We ran harmonic transition-state theory on optB88-vdW//rev-vdW-DF2 on the reaction Ru(acac)3* → Ru(CH3C(O)CHC(CH2)O)(acac)2* + H* on Ru(0001) precovered with 3.8 NH per nm² (1.59 nm² cell, acac: acetylacetonate) (remark: the same calculation in rev-vdW-DF2 missed its lab check on clean surfaces' barriers; may be too fast, as any rise to the separated fragments isn't counted) and found that its log10 of the forward rate constant in s⁻¹ (200 °C) is 12.0, its log10 of the forward rate constant in s⁻¹ (300 °C) is 12.2 and its log10 of the forward rate constant in s⁻¹ (400 °C) is 12.4.
We ran harmonic transition-state theory on optB88-vdW//rev-vdW-DF2 on the reaction CH3CH2OH* + F* → CH3CH2O* + HF* on Mo(110) (remark: the same calculation in rev-vdW-DF2 missed its lab check on barriers; a lower minimum lies just before the saddle) and found that its log10 of the forward rate constant in s⁻¹ (200 °C, per site at unit coverages) is 9.2, its log10 of the forward rate constant in s⁻¹ (300 °C, per site at unit coverages) is 9.9 and its log10 of the forward rate constant in s⁻¹ (400 °C, per site at unit coverages) is 10.4.